DFT results

Calculations on t-phase HfO₂ (space group P42/nmc) with 6.25 cation% Ca and 12.5 cation% Ta (fully relaxed Hf₂₆Ta₄Ca₂O₆₄ supercell, one special quasi-random structure) with r2SCAN+rVV10 (remark: the tetragonal cell is distorted, and is tetragonal only on average) yield an average Born effective charge of Ta of 6.20 e, an average Born effective charge of Hf of 5.24 e, an average Born effective charge of Ca of 2.54 e and an average Born effective charge of O of -2.59 e.